Q: What does optPBE-vdW give for MgCd₂SeTe₂ [C2]?
A: The heat of formation is -0.6 eV per atom.

Q: What does DFT-HSE06 give for AlGa₃Ba [I4mm] (remark: doubtful: it includes the strain energy of another functional's geometry)?
A: The heat of formation is -0.4 eV per atom.

Q: What does GAM give for tungsten triselenide (WSe₃) [Im3̄]?
A: The heat of formation is 0.3 eV per atom.

Task: estimate the DFT (LDA) result for HgLiKSe₂ [I4̄m2] (remark: doubtful: it includes the strain energy of another functional's geometry).
Answer: heat of formation -0.9 eV per atom

Q: What does r²SCAN+SOC give for Ga₃In₃PAs₅ [Pmm2]?
A: The heat of formation is -0.4 eV per atom.

Task: estimate the DFT-PBEsol result for NiPdSb [F4̄3m].
Answer: heat of formation -0.2 eV per atom

Task: estimate the PET-OMAD-S (machine-learned potential) result for La2Al3C [Imm2].
Answer: heat of formation -0.2 eV per atom

Q: What does DFT-HSE06 give for FeCa₂BaO₅ [Immm]?
A: The heat of formation is -2.4 eV per atom.

Q: What does DFT-PBEsol give for Pd9CdIn2 [P-3m1]?
A: The heat of formation is -0.4 eV per atom.

Task: estimate the DFT-PBEsol result for Sn₃TiO₈ [Immm].
Answer: heat of formation -2.1 eV per atom

Task: estimate the vdW-DF2 result for RhPtCu2Te8 [C2/m].
Answer: heat of formation -0.2 eV per atom

Q: What does DFT-HSE06 give for Sc6IrRuPt4 [C2/m]?
A: The heat of formation is -1.3 eV per atom.

Q: What does DFT-HSE06 give for CuCo₂SrO₄ [P4/mmm] (remark: doubtful: the cell isn't fully relaxed)?
A: The heat of formation is -1.6 eV per atom.

Q: What does DFT-r2SCAN give for Ag₆Sc₂MgCa₃ [I4mm]?
A: The heat of formation is -0.3 eV per atom.

Task: estimate the rVV10 result for AgH₄WNS₄ [I4̄].
Answer: heat of formation -0.5 eV per atom

Task: estimate the DFT-r2SCAN result for Ru₂Si [Fm3̄m].
Answer: heat of formation -0.1 eV per atom

Q: What does r²SCAN+D3(BJ)-ATM give for ThNa₂BrCl₅ [Cm]?
A: The heat of formation is -2.3 eV per atom.

Q: What does DFT (LDA) give for Nb₂ReS₂Se₄ [P3m1] (remark: doubtful)?
A: The heat of formation is -0.7 eV per atom.

Task: estimate the PET-MAD-S 1.6+D3(BJ) (machine-learned potential) result for ordered In₀.₇₅Ga₀.₂₅P [Amm2].
Answer: heat of formation -0.4 eV per atom

Q: What does DFT (LDA) give for ZrSi [Pm-3m]?
A: The heat of formation is -0.4 eV per atom.
As measured, ZrSi (phase not stated) has a formation enthalpy of -147.8 kJ/mol, or -0.7659 eV/atom.

Q: What does DFT-r2SCAN give for W2CuGa [Pmmm]?
A: The heat of formation is 0.3 eV per atom.

Q: What does DFT-r2SCAN give for NaScGeBr3Cl3 [P1]?
A: The heat of formation is -1.7 eV per atom.

Task: estimate the DFT-HSE06 result for Zr₂Hf₂CN [Cmmm].
Answer: heat of formation -1.0 eV per atom

Task: estimate the DFT-HSE06 result for SnZnCu₂SeS₃ [Cm].
Answer: heat of formation -0.6 eV per atom